## Zr2CN (P4/mmm), P4/mmm order with 67% unlike pairs
RPBE results
remark: doubtful: it includes the strain energy of another functional's geometry
energy relative to the P4mm ordering: -12.08 meV atom⁻¹

## tetragonal Pb₃SnO₄ (I4mm)
HSE03 results
remark: doubtful: it includes the strain energy of another functional's geometry
energy relative to the P4mm ordering: -18.12 meV atom⁻¹

## tetragonal Re₃Mn₃In₂C₂ (P4̄m2)
DFT-r2SCAN results
remark: not the ground state; doubtful
energy relative to the P4mm ordering: -11.40 meV atom⁻¹

## orthorhombic AgCd₂CCl (Pmm2), Pmm2 site ordering
PET-OMAD-S (machine-learned potential) results
energy relative to the P4mm ordering: -0.026 meV atom⁻¹